the elementary step NH2NH* + * → NH2N* + H* on Ni(111) was studied in optB88-vdW//rev-vdW-DF2 (remark: not checked against measurements), where its reaction energy (each species adsorbed separately) equals -0.15 eV.
Within optB88-vdW//rev-vdW-DF2, the reaction Al(acac)I* → Al(acac)* + I* on Al-terminated θ-CuAl2(001) (acac: acetylacetonate) (remark: this method puts whole depositions too far uphill; the surface itself rearranges) is found to have a reaction energy (each species adsorbed separately) of 0.65 eV.
Within RPBE//rev-vdW-DF2, the reaction AlHBr* → AlH* + Br* on Al/Sc-terminated Al3Sc(111) (remark: this method puts whole depositions too far uphill) is found to have a reaction energy (each species adsorbed separately) of 0.13 eV.
Within r2SCAN+rVV10//rev-vdW-DF2, *CCHCHCCCH2CC + *O → *CCHCHCCCHCC + *OH on Ir(211) (remark: not checked against measurements) is found to have a reaction energy (each species adsorbed separately) of 0.23 eV.
Within RPBE//rev-vdW-DF2, the elementary step CH2CO* + * → CH2C* + O* on W(110) (remark: not checked against measurements) is found to have a reaction energy (each species adsorbed separately) of -1.57 eV.
Within rev-vdW-DF2, the step Si2H6* + Cl* → SiH3SiH2* + HCl* on Rh(111) with a preadsorbed Cl coverage of 4.0 nm⁻² (1.01 nm² cell) (remark: not checked against measurements; it may split as it lands; an adsorbed state may be short-lived; a bond is so stretched that an adsorbate may be little more than its pieces) is found to have a reaction energy (each species adsorbed separately) of -2.22 eV.
Within rev-vdW-DF2, C2H6* → 2 CH3* on Mo(110) (remark: not checked against measurements) is found to have a reaction energy (each species adsorbed separately) of -0.91 eV.
Within ωB97M-V//r2SCAN+rVV10, the reaction N-H* + MoO2Br2 → N-MoOBr2(OH)* on AlN(0001) with a mixed 3:1 NH2:NH3 termination, one group on every top Al atom (1.00 nm² cell) (remark: not checked against measurements; other bonds change too; the polar slab has an unscreened field) is found to have a reaction energy (from the separated reactants to the adsorbed products, with the surface annealed) of -1.02 eV.